Computed values

We ran r2SCAN+rVV10 on an isolated Ir adatom on 1 ML pseudomorphic Cu/Ir(111) (remark: it's partly embedded in the top layer; the added element's arrangement is assumed) and found that its vertical adatom height in the most favourable adsorption site, referenced to the clean surface's outermost atom is 0.28 Å and its absolute value of the Hirshfeld-projected spin moment on the adatom, most stable site is 0.00 μB.